Computed values

rev-vdW-DF2 gives Sn$_2$Ge$_2$SeTe$_3$ (Pm) a lattice constant a of 4.572 Å, a lattice constant b of 4.272 Å, a lattice constant c of 11.92 Å, a density of 6.021 g/cm³, a mean distance to the nearest neighbour of 2.811 Å and a β of the conventional cell of 90.91 °. DFT-PBEsol gives a $\mathrm{Mn_{Cd}}$ center in cubic cadmium selenide (F-43m) (12.5% Mn doping) a lattice constant a of 6.053 Å, a mean distance from the doped site to its 4 nearest neighbours of 2.520 Å and a change in volume per atom of -2.020 %. DFT-PBEsol predicts that a $\mathrm{In_{Si}}$ center (site 4 of 4) in PdNi$_3$Si$_4$ (Pm) (25% In doping) has a lattice constant a of 5.565 Å, a lattice constant b of 3.296 Å, a lattice constant c of 5.932 Å, a mean distance from the doped site to its 8 nearest neighbours of 2.647 Å and a change in volume per atom of 8.574 %. DFT-PBEsol gives a $\mathrm{Ge_{As}}$ center in CuPt-type Ga$_2$AsSb (1 out of 7) a lattice constant a of 4.151 Å, a lattice constant c of 20.56 Å, a mean distance from the doped site to its 4 nearest neighbours of 2.452 Å and a change in volume per atom of -0.274 %. DFT (LDA) predicts that a $\mathrm{N_{O}}$ center (next to 2 Ta) in NbTaO$_5$ (Pm) (1 out of 20) has a lattice constant a of 3.816 Å, a lattice constant b of 3.826 Å, a lattice constant c of 6.821 Å, a mean distance from the doped site to its 2 nearest neighbours of 1.974 Å and a change in volume per atom of -0.336 %. DFT-r2SCAN predicts that a $\mathrm{Mg_{Ga}}$ center (site 3 of 4) in Al$_3$Ga$_4$Sb$_7$ (Cm) (1 out of 12) has a lattice constant a of 7.555 Å, a lattice constant b of 4.361 Å, a lattice constant c of 25.00 Å, a mean distance from the doped site to its 4 nearest neighbours of 2.761 Å and a change in volume per atom of 0.696 %. PBE+D3(BJ) gives Bi substituting for Sn in TaSn2Se6 (P-3m1) (1 in 8) a lattice constant a of 3.723 Å, a lattice constant c of 18.22 Å, a mean distance from the doped site to its 6 nearest neighbours of 2.813 Å and a change in volume per atom of 0.843 %. DFT-PBEsol gives a $\mathrm{Cl_{N}}$ center (next to 4 Hf and 2 Ti) in TiHfN$_2$ (P4/mmm) (+2% biaxial strain in the (001) plane, 1/16 doping) a lattice constant a of 3.158 Å, a lattice constant c of 4.384 Å, a mean distance from the doped site to its 6 nearest neighbours of 2.427 Å and a change in volume per atom of 1.063 %. DFT-PBE gives Sn$_2$Si$_3$Ge$_5$ (Cm) a lattice constant a of 7.152 Å, a lattice constant b of 4.129 Å and a lattice constant c of 17.09 Å. DFT-PBE gives AlW$_2$Si$_3$ (P4mm) a lattice constant a of 3.233 Å and a lattice constant c of 8.101 Å. DFT-r2SCAN gives Ag$_2$Mo$_3$ (C2/m) a lattice constant a of 13.51 Å, a lattice constant b of 4.525 Å, a lattice constant c of 2.624 Å, a density of 10.43 g/cm³, a mean distance to the nearest neighbour of 2.624 Å and a β of the conventional cell of 90.25 °. DFT-PBEsol predicts that a $\mathrm{I_{S}}$ center in a sheet of hafnium disulfide (1 out of 24) has a lattice constant a of 3.593 Å, a height between the outermost atoms of 3.442 Å, a mean distance from the doped site to its 3 nearest neighbours of 2.987 Å and a change in area per atom of 0.153 %. DFT-PBE gives Ga$_5$N$_2$PAs$_2$ (Cm) a lattice constant a of 19.14 Å, a lattice constant b of 3.692 Å, a lattice constant c of 5.201 Å, a density of 5.233 g/cm³, a mean distance to the nearest neighbour of 2.138 Å and a β of the conventional cell of 105.7 °. DFT (LDA) predicts that rhombohedral antimony (R-3m) has a lattice constant a of 4.309 Å, a lattice constant c of 10.98 Å, a density of 6.873 g/cm³, a mean distance to the nearest neighbour of 2.917 Å and a mean distance from Sb to its 6 nearest neighbours of 3.098 Å. In experiments on Sb (R-3m), a = 4.31, c = 11.25 Å (rhombohedral) and the density is 6.62 g/cm³ (as-cast). DFT-PBEsol gives a $\mathrm{Hg_{Al}}$ center in AlSc$_3$N$_4$ (R-3m) (1 out of 4) a lattice constant a of 3.144 Å, a lattice constant c of 30.35 Å, a mean distance from the doped site to its 6 nearest neighbours of 2.299 Å and a change in volume per atom of 3.326 %. DFT-r2SCAN gives a $\mathrm{Bi_{As}}$ center in Nb$_2$CAs MAX phase (1 out of 8) a lattice constant a of 3.351 Å, a lattice constant c of 12.05 Å, a mean distance from the doped site to its 6 nearest neighbours of 2.813 Å and a change in volume per atom of 1.986 %.